First-principles data

HfTa2 (P-6m2), at the lattice parameters of HfZr2 | SCAN | average DOS within approximately ±0.2 eV of the Fermi level 1.193 states/eV per atom | average Fermi velocity 3.378 10⁵ m/s
Mn2Ge (P63/mmc), +1% equibiaxial strain in (0001), other strain components zero | DFT (PBEsol) | average DOS within approximately ±0.2 eV of the Fermi level 0.924 states/eV per atom | spin polarization around the Fermi energy -17.92 % | largest on-site spin moment 2.268 Bohr magnetons | ΔE vs. the undeformed cell 3.216 meV atom⁻¹ | avg. in-plane stress (+ = tension) 4.356 GPa
LiBeAs (P63/mmc) | DFT (r2SCAN) | average DOS within approximately ±0.2 eV of the Fermi level 0.077 states/eV per atom
TiRhCuGa (F-43m), -2.4% biaxial strain in the (111) plane | r²SCAN+rVV10 | average DOS within approximately ±0.2 eV of the Fermi level 0.728 states/eV per atom | average Fermi velocity 3.055 10⁵ m/s | ΔE vs. the undeformed cell 15.62 meV atom⁻¹ | avg. in-plane stress (+ = tension) -7.715 GPa